| Compound | Case | Functional | Remark | Result |
|---|---|---|---|---|
| Si2Cl6 adsorbate on the NiSi(111) slab with mixed Ni–Si termination and a pre-existing Cl adlayer of 5.2 atoms/nm² | surface cell area 1.16 nm² | RPBE//rev-vdW-DF2 | the same calculation in rev-vdW-DF2 missed its lab check on clean surfaces | adsorption energy, with more negative values meaning stronger binding 0.33 eV; adsorption energy relative to that on the clean surface (positive = destabilized) -0.06 eV |
| atomic Br adsorbed on Si-terminated NbSi2(10-12) precovered with 6.5 Br per nm² | surface cell area 1.53 nm² | optB88-vdW//rev-vdW-DF2 | the same calculation in rev-vdW-DF2 missed its lab check on clean surfaces; the surface itself rearranges | adsorption energy, with more negative values meaning stronger binding -2.45 eV; adsorption energy relative to that on the clean surface (positive = destabilized) 0.77 eV |
| Si2H6/fluorinated rutile-SnO2(110) (F_t 4.7 nm⁻², F_br 4.7 nm⁻²) | non-dissociative adsorption, θ = 0.78 nm⁻² | HSE06-D3//r2SCAN+rVV10 | not checked against measurements; the gap nearly closes, so it's sensitive to the cell and method; depends on the slab's thickness; at best metastable, as a reacted form is lower in r2SCAN+rVV10 | Ead (negative values indicate attraction to the surface) -0.40 eV |
| AlH(CH3)2 adsorbed on Al-terminated RuAl(100) precovered with 13.0 F per nm² | 1.07 nm² cell | RPBE//rev-vdW-DF2 | the same calculation in rev-vdW-DF2 missed its lab check on clean surfaces; the surface itself rearranges | adsorption energy, with more negative values meaning stronger binding -0.76 eV |
| NH2 on AlN(0001) terminated by a 3:1 mix of OH and H2O on the top Al atoms | non-dissociative adsorption, θ = 1.00 nm⁻² | r2SCAN+rVV10 | not checked against measurements; the slab has an unscreened polarization field; the surface is metastable, as it has a lower form | Ead (negative values indicate attraction to the surface) -0.49 eV |
| CoCp2 adsorbed on Si(111), with one CH3 on each top Si atom | non-dissociative adsorption, θ = 0.87 nm⁻² | HSE06-D3//r2SCAN+rVV10 | not checked against measurements | Ead (negative values indicate attraction to the surface) -0.39 eV |
| MoOF4 on C2H5-precovered Mo(110) (3.6 C2H5/nm²) | surface cell area 1.12 nm² | RPBE//rev-vdW-DF2 | the same calculation in rev-vdW-DF2 missed its lab check on clean surfaces; the layer rearranges into a higher form than its reference, and a lower one may exist; it may split as it lands | adsorption energy, with more negative values meaning stronger binding -1.41 eV; adsorption energy relative to that on the clean surface (positive = destabilized) 0.60 eV |
| atomic N adsorbed on GaN(0001), with three Cl for every four top Ga atoms | 0.95 adsorbates per nm² | HSE06-D3//r2SCAN+rVV10 | not checked against measurements; the slab has an unscreened polarization field; at best metastable, as a reacted form is lower in r2SCAN+rVV10; a bond of the surface opens | Ead (negative values indicate attraction to the surface) -1.72 eV; E(adsorbate/surface) − E(surface) − ½E(N2) 3.18 eV |